Within r2SCAN ΔSCF on r2SCAN+rVV10 geometries, an N atom (in C2H10HfN3; bonded to 2 C and Hf; accepting an H bond from N) of the adsorbed product of the step N-Hf(NH2)(NMe2)2* + NH3 → N-Hf(NH2)2(NMe2)* + HNMe2 (earlier: Hf(NMe2)4 binds at N-H and loses NMe2 as HNMe2, then NH3 replaces the grafted group's NMe2 with NH2, releasing HNMe2) on NH2/NH-terminated β-Si3N4(0001) with 6.0 NH2 nm⁻² and 6.0 NH nm⁻² (areal coverage of 0.67 per square nanometer) (remark: its lab check passed, but had no case like this; the product may have lower forms) is found to have a core-level N 1s binding energy (from the vacuum level of the adsorbate-free surface, calibrated to one measured line) of 401.24 eV, a core-level N 1s binding-energy shift (relative to the substrate's own line) of 0.82 eV, an initial-state part of the N 1s shift (relative to the substrate's own line) of 0.43 eV and a final-state (screening) part of the N 1s shift (relative to the substrate's own line) of 0.39 eV.

Within DFT-r2SCAN, an O atom (bonded to 4 In at 2.12 to 2.38 Å) in amorphous InGaZnO_x (In/Ga/Zn molar ratio 10/1/1) (melt-quench model no. 1, without defects) (remark: such values missed their lab check; a learned potential made the glass) is found to have a quadrupole coupling C_Q of ¹⁷O of 3.55 MHz and a field-gradient asymmetry η of 0.09.

Within r2SCAN+rVV10, the reaction Ru(acac)2(CO)2 → Ru(acac)2(CO)* + CO (Ru(acac)2(CO)2 = bis(acetylacetonato)dicarbonylruthenium) on amorphous SiO2 with 4.1×10¹⁴ OH/cm² (supercell area of 1.45 nm²) (remark: one patch of a glass that a learned potential made; the slab has a lower form) is found to have a length of the new Ru-O bond in the product of 2.15 Å.

cyclic CH2CH2CH2CH2CH adsorbed on Si-terminated TaSi2(10-12) was studied in RPBE//rev-vdW-DF2 (remark: the same calculation in rev-vdW-DF2 missed its lab check), where its formation energy (against CH4(g) and H2(g)) equals 4.69 eV.

Within DFT-r2SCAN, a Ga atom (bonded to 4 O; 3.03 Å from the defect) at an O vacancy holding one H (charge +1; as H on metal; the missing O was bonded to 2 Ga and 1 Zn; nearest metals Ga at 1.8 Å, Ga at 2.0 Å, Zn at 2.7 Å, Zn at 2.9 Å and Zn at 3.2 Å) in amorphous InGaZnO4 generated with a cooling rate of 3 K/ps (remark: not checked against measurements; a learned potential made the glass; without the cell's charged background, about 0.2 eV higher per unit of positive charge; with the core hole its sign may differ) is found to have an initial-state Ga 1s binding-energy shift (relative to its element's mean in the defect-free film) of 0.38 eV and an initial-state Ga 1s binding-energy shift (relative to the same atom without the defect) of 0.20 eV.

the gas-phase oxidative addition Ir(EtCp) + CH3CH2I → Ir(C2H5)(EtCp)I was studied in ωB97X-D3(BJ), where its Hirshfeld charge on the Ir in the first reactant equals 0.04 e, its C-I distance (reacting bond in the second reactant) equals 2.13 Å, its C-I Mayer bond order (reacting bond in the second reactant) equals 1.03 and its Hirshfeld charge on the C at the reaction site in the second reactant equals -0.08 e.

Within r2SCAN+rVV10, near-interfacial V_O in an amorphous HfO2/InGa3Zn2O8 bilayer, both layers amorphous (2.6 Å into the amorphous InGa3Zn2O8 from interface 2, total charge 0, reaction: the O vacancy + H2 → 2 H on its cations) (remark: one path at one site in one model; the H2 is bound to the site; not checked against measurements) is found to have a forward barrier of 0.38 eV, a reverse barrier of 1.17 eV and a reaction energy (final less initial state) of -0.78 eV.

the isolated neutral As–Cs diatomic system (most stable electronic state found) was studied in scalar-relativistic r2SCAN, where its energy of the next electron configuration found above the lowest (0.3 Å apart) equals 0.01 eV, its energy of the next electron configuration found above the lowest (0.35 Å apart) equals 0.89 eV, its energy of the next electron configuration found above the lowest (0.4 Å apart) equals 0.40 eV, its energy of the next electron configuration found above the lowest (0.45 Å apart) equals 0.67 eV, its energy of the next electron configuration found above the lowest (0.5 Å apart) equals 0.02 eV and its energy of the next electron configuration found above the lowest (0.6 Å apart) equals 0.42 eV.

CH3NHCHCH2* → CH3NHCCH2* + H* on Co/Si-terminated CoSi(100) was studied in harmonic transition-state theory on optB88-vdW//rev-vdW-DF2 (remark: the same calculation in rev-vdW-DF2 missed its lab check on barriers), where its log10 of the forward rate constant in s⁻¹ (200 °C) equals 5.6, its log10 of the forward rate constant in s⁻¹ (300 °C) equals 7.1, its log10 of the forward rate constant in s⁻¹ (400 °C) equals 8.1, its log10 of the backward rate constant in s⁻¹ (300 °C, per site at unit coverages) equals 9.3 and its log10 of the reaction probability per collision from the gas (300 °C) equals 0.0.

Within HSE06 on r2SCAN+rVV10 geometries, a free-standing (001) film of 3 cation layers cut from brookite (Pbca) TiO2 (indexed on a 9.2 × 5.4 × 5.1 Å cell, bare) (remark: not checked against measurements; these methods wrongly put other TiO2 phases below rutile) is found to have an energy of the crystal that it was cut from relative to the bulk rutile (P42/mnm) phase of -41.7 meV per cation.

Within CCSD(T)//ωB97X-D3(BJ), the gas-phase ion-pair formation e⁻ + NH → N⁺ + H⁻ + e⁻ (remark: not checked against measurements) is found to have a thermochemical threshold energy at 0 K of 17.11 eV.

Within r2SCAN+rVV10, layered hexagonal Al0.67Sc0.33N held planar, containing substitutional oxygen on 12.5% of anion sites compensated by vacancies on 4.17% of cation sites (fully relaxed Al30Sc16N42O6 supercell, one special quasi-random structure) (remark: not checked against measurements) is found to have a lattice constant a of 3.429 Å and a lattice constant c of 4.272 Å.

Within B3LYP-D4/C-PCM, the third transition state in the aqueous cleavage of the Si-Si bond of SiH3-SiH3 (a cluster model of silicon) by water (helped by ethylenediamine) (3 further explicit waters, etchant at 1 mol/L, associative path; at this point: H transfer) is found to have a Si-Si distance (bond to the leaving group) of 6.026 Å and a magnitude of the imaginary frequency of 511 cm-1.

the gas-phase reaction Pb(OH)2 → Pb(OH) + OH was studied in PBE0-D3(BJ), where its Pb-O distance to the leaving ligand in the reactant equals 2.091 Å, its total Wiberg-Mayer bond order to the leaving ligand equals 0.83, its relaxed force constant of the bond that breaks equals 248 N/m, its Bader charge on the leaving ligand in the reactant equals -0.64 e and its electronic dissociation energy to unrelaxed fragments equals 370 kJ/mol.

Within rev-vdW-DF2, CH2NH2* → CHNH2* + H* on N/Ti-terminated TiN(100) (remark: this method missed its lab check) is found to have an activation barrier from the adsorbed reactant of 1.64 eV.

The recoil ejection of Mo from the surface of H/Mo(110) at a coverage of 3.6 atoms/nm² (kick along the outward normal to the Mo atom, which has 10 Mo-Mo and 1 Mo-H bonds to the surface and lies 1.07 Å below the highest atom, 0.84 nm² cell at 0 K, one trajectory after a recoil of 8.206 eV) was studied in r2SCAN molecular dynamics, where its gain in potential energy (at 134.99 fs) equals 7.01 eV, its gain in potential energy (at 172.39 fs) equals 7.20 eV and its gain in potential energy (at 216.39 fs) equals 7.38 eV.

Within PBE0-D3(BJ)//ωB97X-D3(BJ), the gas-phase electron–WCl2Br3 collision process yielding the WClBr3⁺ fragment ion, a neutral Cl atom and 2 free electrons (remark: not checked against measurements) is found to have a thermochemical threshold energy at 0 K of 10.57 eV.

Within DFT-r2SCAN, a Ga atom (neighbours O at 1.80, 1.90 and 1.95 Å; nearest metal Ga at 2.87 Å; 4.85 Å from the defect) with the most spin in its sphere at an O vacancy holding one H (charge 0; as H on metal; the missing O was bonded to 2 Ga and 1 Zn; nearest metals Zn at 1.6 Å, Ga at 1.9 Å, Ga at 2.2 Å, Zn at 3.3 Å and Zn at 3.6 Å) in a-GaZnO (Ga:Zn = 2:1) (remark: not checked against measurements; a learned potential made the glass; this method's Ga and In couplings were 30 to 70% too small in two measured radicals; the isotropic part lacks core polarization; this form is never the stable one in HSE06) is found to have an isotropic ⁶⁹Ga hyperfine coupling of 1370 MHz, a principal ⁶⁹Ga hyperfine value (smallest in size) of 1305 MHz, a principal ⁶⁹Ga hyperfine value (middle in size) of 1311 MHz and a principal ⁶⁹Ga hyperfine value (largest in size) of 1494 MHz.

Within transition-state theory on r2SCAN+rVV10, the reaction Nb-O + H2O → Nb-OH + H-O of one molecule with one Nb-O bond in glassy Nb2O5 (single typical site: bond length 2.05 Å, Nb under attack with 7 O neighbors, departing O with 2 Nb neighbors and a bond angle of 110°) (remark: not checked against measurements; a learned potential made the glass; other bonds change too; may be several orders of magnitude too high; the search is unsure in glasses with a metal; the attacked bond doesn't fully break; no tunnelling or back reaction) is found to have a log10 of the rate per bond in s⁻¹ (in equilibrium with the gas at 1 bar, 25 °C) of -11.7.

Within one-shot HSE06 on r2SCAN+rVV10 orbitals and geometries, an unsupported 4-cation-layer HfO2 (001) slab cleaved from the antipolar Pbca phase (indexed with a = 10.0 Å, b = 5.2 Å, c = 5.0 Å, no adsorbates) (remark: this method missed its lab check; the k-mesh can miss a band edge) is found to have an ionisation energy (from the bulk band edge, mean of both faces) of 7.52 eV.

Within optB88-vdW//r2SCAN+rVV10, the reaction O-H* + MoCl5 → O-MoCl4* + HCl at a full inhibitor layer of ethanethiol (bound by EtSH + OH* → C2H5S* + H2O; 4.5 per nm²) on amorphous Al2O3 with 7.2×10¹⁴ OH/cm² (supercell area of 1.11 nm²) (remark: not checked against measurements; one patch of a glass that a learned potential made; the slab has a lower form) is found to have a reaction energy (from the separated reactants to the adsorbed products) of -0.77 eV and a reaction energy (from the separated reactants to the separated products) of -0.46 eV.

A Ga atom (with a share of the trapped electrons; neighbours O at 1.88, 1.92 and 2.00 Å; nearest metal Ga at 2.41 Å; 2.68 Å from the defect) at interstitial H (charge -1; as a hydroxyl; nearest metals Ga at 2.4 Å, Ga at 2.5 Å, Zn at 2.5 Å, Ga at 2.7 Å and Ga at 2.9 Å) in a-GaZnO (Ga:Zn = 1:1) was studied in LAK on r2SCAN geometries (remark: such values missed their lab check; a learned potential made the glass; metals trap two of the electrons, and in HSE06 such forms are almost never as stable as charge +1; includes a lasting rearrangement of the glass), where its quadrupole coupling C_Q of ⁷¹Ga equals -27.8 MHz and its field-gradient asymmetry η equals 0.65.

Within DD-PBE0, V_O defect in amorphous In-Zn oxide, In/Zn = 1/1 (162-atom supercell, sample 5, EF at the CBM, referenced to ½O2) (remark: a learned potential made the glass; not checked against measurements; corrected for the glass's own relaxation) is found to have a lowest formation energy plus long-range migration barrier (charge +2) of 3.37 eV.

The P–H complex (P_C–H_i) in 4H-silicon carbide (P63mc) (ground-state structure at each charge state q) was studied in DFT-HSE06 (remark: the pair may not be bound; not checked against measurements), where its lowest principal value of the elastic dipole (positive if it expands the crystal) (charge +2, Fermi level at the valence band top) equals 16.1 eV, its middle principal value of the elastic dipole (positive if it expands the crystal) (charge +2, Fermi level at the valence band top) equals 22.8 eV and its highest principal value of the elastic dipole (positive if it expands the crystal) (charge +2, Fermi level at the valence band top) equals 23.6 eV.

Within rev-vdW-DF2, RuH* dissociation to Ru* and H* on the Ru(0001) surface (remark: this method missed its lab check) is found to have an activation barrier from the adsorbed reactant of 0.14 eV.

Mg_Si in free-standing monolayer MoSi2N4 was studied in rev-vdW-DF2, where its most stable charge with Fermi level in mid gap equals -1 e.

Within a collision-limit estimate on PBE0-D3(BJ), the gas-phase reaction B(SiH3)Cl2 → BCl2 + SiH3 (remark: not checked against measurements) is found to have a log10 of an upper bound on the high-pressure rate constant in s⁻¹ (200 °C) of -20.6, a log10 of an upper bound on the high-pressure rate constant in s⁻¹ (300 °C) of -14.0 and a log10 of an upper bound on the high-pressure rate constant in s⁻¹ (400 °C) of -9.3.

Within ωB97M-V//ωB97X-D3(BJ), the formation of TaCl4 and SiCl4 from TaCl5 and SiCl3 via gas-phase abstraction (remark: this method missed its lab check on transition metals' reaction enthalpies; strong spin-orbit coupling is left out) is found to have a reaction enthalpy at 298 K of -122.7 kJ/mol, a Gibbs energy of reaction at 100 °C and 1 bar of -121.1 kJ/mol, a Gibbs energy of reaction at 200 °C and 1 bar of -120.5 kJ/mol, a Gibbs energy of reaction at 300 °C and 1 bar of -119.8 kJ/mol and a Gibbs energy of reaction at 400 °C and 1 bar of -119.0 kJ/mol.

gaseous IrMeCl3 (name: trichloro(methyl)iridium) was studied in binary-encounter-Bethe (BEB) theory on Hartree-Fock orbitals with an ωB97M-V threshold (remark: not checked against measurements; Hartree-Fock's electronic state may differ from DFT's), where its peak total electron-impact ionization cross section equals 16.4 Å² and its electron energy at the peak of the ionization cross section equals 76 eV.

rutile-structured TiO2 ((101) film coherently strained to IrO2, space group P21/c, ideal rutile axes) was studied in DFT (LDA) (remark: the same calculation in PBEsol on the r2SCAN+rVV10 structure missed its lab check), where its optical permittivity along a equals 7.63, its optical permittivity along b equals 7.36 and its optical permittivity along c equals 8.83.

gaseous IrF6⁻ (triplet, anion of: iridium hexafluoride) was studied in ωB97X-D3(BJ), where its shortest Ir-F distance (center to ligand) equals 1.854 Å, its longest Ir-F distance (center to ligand) equals 1.901 Å, its smallest F-Ir-F angle equals 90 degrees and its largest F-Ir-F angle equals 180 degrees.

The reaction Hf(NMe2)4 → C8H23HfN4* + H* (by C-H scission; Hf(NMe2)4 = tetrakis(dimethylamido)hafnium) at a full inhibitor layer of butyl(dimethylamino)dimethylsilane (bound by SiMe2(nBu)(NMe2) → SiC8H20N* + ½ H2; 1.3 per nm²) on clean Cu(111) surface (1.48 nm² slab cell, gas phase at 10 Pa) was studied in transition-state theory on optB88-vdW//r2SCAN+rVV10 (remark: not checked against measurements; assumes that the H is carried off; with estimated vibrations), where its log10 of the net rate per site in s⁻¹, ignoring competing reactions (150 °C) equals -10.0, its log10 of the net rate per site in s⁻¹, ignoring competing reactions (250 °C) equals -9.1 and its log10 of the net rate per site in s⁻¹, ignoring competing reactions (350 °C) equals -8.5.